Computed values

TASK predicts that Ti2ZnGe3 (No. 38) (-1% (100) biaxial strain) has a mean density of states in a window of roughly ±0.2 eV centred on EF of 0.441 states/eV per atom.
r2SCAN predicts that W3Ti (No. 225) (using the W3Mo cell parameters) (remark: doubtful) has a mean density of states in a window of roughly ±0.2 eV centred on EF of 0.781 states/eV per atom.
r²SCAN-L gives CaAu2Ge2 (No. 139) a mean density of states in a window of roughly ±0.2 eV centred on EF of 0.305 states/eV per atom.
r²SCAN+rVV10 predicts that antiperovskite Mn3CuN (Pm-3m) (remark: not the ground state) has a mean density of states in a window of roughly ±0.2 eV centred on EF of 0.284 states/eV per atom, a spin polarization ratio near the Fermi energy of -6.00 % and a maximum local spin moment of 3.328 Bohr magnetons. Experiment gives Mn3CuN (tetragonal, P4/mmm) an ordered moment of 1.12 μB (for Mn, Mn III site, approximate).
BLYP predicts that Pd2Au (C2/c) has a mean density of states in a window of roughly ±0.2 eV centred on EF of 1.840 states/eV per atom and a structural energy difference relative to the I4/mmm form of 22.79 meV/atom.
optB88-vdW gives HfZr3C4 (I4/mmm) a mean density of states in a window of roughly ±0.2 eV centred on EF of 0.141 states/eV per atom.
r2SCAN predicts that Ag2AsS3 (No. 44) (-3% (100) biaxial strain) (remark: doubtful: the average over energy may be far from the value at the Fermi level itself, and can even change the other way) has a mean density of states in a window of roughly ±0.2 eV centred on EF of 0.572 states/eV per atom.
HSE06 gives Rh3In2S2 shandite a mean density of states in a window of roughly ±0.2 eV centred on EF of 0.329 states/eV per atom.
r²SCAN+SOC predicts that CaMgAu2 (P4/mmm) has a mean density of states in a window of roughly ±0.2 eV centred on EF of 0.358 states/eV per atom and a mean Fermi speed of 8.529 10⁵ m/s.
HSE12s gives GaGe (No. 129) a mean density of states in a window of roughly ±0.2 eV centred on EF of 0.396 states/eV per atom.
r2SCAN gives Sc2C (P-3m1) (+1% biaxial strain in the (0001) plane) a mean density of states in a window of roughly ±0.2 eV centred on EF of 0.811 states/eV per atom, a mean Fermi speed of 2.174 10⁵ m/s, a strain energy of 2.850 meV/atom and an average of the two in-plane principal stresses (tension taken as positive) of 2.441 GPa.
PBEsol predicts that LaFeNiSi2 (No. 119) has a mean density of states in a window of roughly ±0.2 eV centred on EF of 0.793 states/eV per atom, a Hill-averaged shear modulus GH of 76.95 GPa, a Hill Young's modulus EH of 192.7 GPa, a C11 of 230.3 GPa, a C12 of 78.90 GPa and a C13 of 100.8 GPa.
LDA predicts that Rh4TiAl5 (No. 123) has a mean density of states in a window of roughly ±0.2 eV centred on EF of 0.347 states/eV per atom.
PBEsol+SOC predicts that ZrIr2In (No. 225) has a mean density of states in a window of roughly ±0.2 eV centred on EF of 0.886 states/eV per atom and a mean Fermi speed of 2.891 10⁵ m/s.
rMS-RPBEl predicts that SnMoTe4 (No. 187) (using the TiMoTe4 cell parameters) has a mean density of states in a window of roughly ±0.2 eV centred on EF of 0.346 states/eV per atom.
r2SCAN predicts that CoPdAg2In (No. 156) (+0.8% (0001) biaxial strain) has a mean density of states in a window of roughly ±0.2 eV centred on EF of 0.496 states/eV per atom, a spin polarization ratio near the Fermi energy of -25.81 %, a maximum local spin moment of 2.097 Bohr magnetons, a strain energy of 1.154 meV/atom and an average of the two in-plane principal stresses (tension taken as positive) of 1.256 GPa.
r2SCAN predicts that NiAl2 (No. 65) has a mean density of states in a window of roughly ±0.2 eV centred on EF of 0.369 states/eV per atom.
r²SCAN+SOC gives TiNi5 (No. 65) a mean density of states in a window of roughly ±0.2 eV centred on EF of 1.006 states/eV per atom.
r2SCAN predicts that AuGeAs2 (No. 12) (+3% (100) biaxial strain) has a mean density of states in a window of roughly ±0.2 eV centred on EF of 0.295 states/eV per atom, a mean Fermi speed of 9.243 10⁵ m/s, a strain energy of 15.80 meV/atom and an average of the two in-plane principal stresses (tension taken as positive) of 3.933 GPa.
OFR2 predicts that In7Sn2 (No. 162) (-0.8% (11-20) biaxial strain) (remark: doubtful) has a mean density of states in a window of roughly ±0.2 eV centred on EF of 0.450 states/eV per atom.
WC predicts that Ti2AlN MAX phase has a mean density of states in a window of roughly ±0.2 eV centred on EF of 0.468 states/eV per atom.
LDA gives LaNiZn4 (No. 187) a mean density of states in a window of roughly ±0.2 eV centred on EF of 0.539 states/eV per atom.
OFR2 predicts that VPt2Al (Fm-3m) has a mean density of states in a window of roughly ±0.2 eV centred on EF of 0.887 states/eV per atom, a mean Fermi speed of 3.363 10⁵ m/s, a spin polarization ratio near the Fermi energy of 42.26 % and a maximum local spin moment of 1.736 Bohr magnetons.
HSE06 predicts that ordered SrRu2Si1.5Ge0.5 (No. 38) (under an applied pressure of 10 GPa) has a mean density of states in a window of roughly ±0.2 eV centred on EF of 0.146 states/eV per atom.
HSE06 gives TiZnSb (P4/nmm) a mean density of states in a window of roughly ±0.2 eV centred on EF of 0.648 states/eV per atom.
AM05 predicts that Ca2ZnSnN (P4/mmm) has a mean density of states in a window of roughly ±0.2 eV centred on EF of 0.342 states/eV per atom.
WC gives MgAl2Ge2 (No. 164) a mean density of states in a window of roughly ±0.2 eV centred on EF of 0.173 states/eV per atom.
HSE06 gives CaCu5-type SrPt5 a mean density of states in a window of roughly ±0.2 eV centred on EF of 0.469 states/eV per atom.
LDA gives WReS3Te (No. 156) (applied [0001]–[1-100] shear of +3.38%) a mean density of states in a window of roughly ±0.2 eV centred on EF of 0.385 states/eV per atom.
PBEsol gives Ag3BiSe4 (No. 121) a mean density of states in a window of roughly ±0.2 eV centred on EF of 0.571 states/eV per atom, a Hill-averaged shear modulus GH of 9.57 GPa, a Hill Young's modulus EH of 27.13 GPa, a C11 of 62.81 GPa, a C12 of 51.47 GPa and a C13 of 51.04 GPa.
MS-B86bl predicts that L12 ZrPt3 (+1.5% (001) biaxial strain) has a mean density of states in a window of roughly ±0.2 eV centred on EF of 0.114 states/eV per atom, a strain energy of 8.010 meV/atom and an average of the two in-plane principal stresses (tension taken as positive) of 5.200 GPa.
HISS+SOC predicts that ZrRh2Cu (Fm-3m) (on the lattice of NbRh2Cu) has a mean density of states in a window of roughly ±0.2 eV centred on EF of 0.418 states/eV per atom and a mean Fermi speed of 6.159 10⁵ m/s.